{"formula": "platinum palladium silicide Pt3PdSi2", "sg": "C222", "xc": "HSE06", "remark": "without LO-TO splitting", "highest-frequency Γ mode without LO–TO splitting [cm^-1]": 385}
{"formula": "ScAcSeO6", "sg": "P312", "xc": "r2SCAN+D3(BJ)", "heat of formation [eV/atom]": -2.50}
{"formula": "niobium iron nickel silicide NbFeNiSi2", "sg": "I-4m2", "xc": "optPBE-vdW", "V/N [Å³/atom]": 13.2}
{"formula": "A15 SnTa3", "case": "-1.5% uniaxial deformation along [111], cell otherwise fixed", "xc": "LDA", "density of states N(E) averaged over approximately E_F ± 0.2 eV [states/eV per atom]": 1.087}
{"formula": "Cu3AsO2Se2", "sg": "C2", "xc": "PBEsol", "V/N [Å³/atom]": 15.4}
{"formula": "CaZnP", "sg": "C2/m", "xc": "PBEsol", "remark": "doubtful", "low-frequency dielectric constant": 18.8}
{"formula": "Ge2C3", "sg": "Imma", "xc": "r²SCAN", "computed band gap E_g [eV]": 0.00}
{"formula": "Co3Ga intermetallic", "sg": "I4/mmm", "xc": "HSEsol", "remark": "doubtful: the cell isn't fully relaxed", "density of states N(E) averaged over approximately E_F ± 0.4 eV [states/eV per atom]": 0.394, "spin polarization near E_F [%]": -40.90, "maximum local spin moment [μB]": 2.274}
{"formula": "titanium molybdenum silicide Ti3MoSi2", "sg": "Fmm2", "case": "+2% uniaxial deformation along [010], cell otherwise fixed", "xc": "HSE06", "remark": "without LO-TO splitting", "highest-frequency Γ mode without LO–TO splitting [cm^-1]": 464}
{"formula": "Rh3Ge2", "sg": "P-3m1", "xc": "GAM", "density of states N(E) averaged over approximately E_F ± 0.2 eV [states/eV per atom]": 0.301}
{"formula": "cadmium(II) selenide (CdSe)", "sg": "I4/m", "xc": "PET-OMat-S (machine-learned potential)", "remark": "without LO-TO splitting", "highest-frequency Γ mode without LO–TO splitting [cm^-1]": 208}
{"formula": "zinc silicide Zn4Si", "sg": "I-42m", "xc": "r2SCAN+D3(BJ)", "density of states N(E) averaged over approximately E_F ± 0.2 eV [states/eV per atom]": 0.276}